Simulation summary

Compound & Space group & Case & Theory & Remark & Result \\
\hline
orthorhombic Cu$_3$Al & Pmmn, no. 59 & with lattice parameters ordered a < b & DFT-r2SCAN & not checked against measurements & bulk ballistic G/A along [100] (T = 300 K) 1.05 ×10¹⁵ S/m² \\
Al3Zr & I4/mmm & D023 structure & DFT-r2SCAN & not checked against measurements & bulk ballistic G/A along [1$\bar{1}$0] (T = 300 K) 0.430 ×10¹⁵ S/m² \\
Re & P63/mmc & - & RPBE on rescaled r2SCAN geometries & not checked against measurements & bulk ballistic G/A along [1$\bar{1}$00] (T = 300 K) 1.10 ×10¹⁵ S/m² \\
RuSi & Pm-3m & - & PBEsol + non-self-consistent spin-orbit coupling on rescaled r2SCAN geometries & not checked against measurements & bulk ballistic G/A along [111] (T = 300 K) 0.434 ×10¹⁵ S/m² \\